Calculated properties

Formula & Symmetry & System & Method & Electronic density of states near the Fermi level (within about 0.2 eV) [states/eV per atom] & Highest spin magnetic moment among all atomic sites [μB] & Maximum absolute m$_{orb}$ over all atomic sites [μB] \\
\hline
MnCo2Al & Fm-3m & -0.8% biaxial strain in the (001) plane & r2SCAN+SOC & 0.550 & 2.930 & 0.012 \\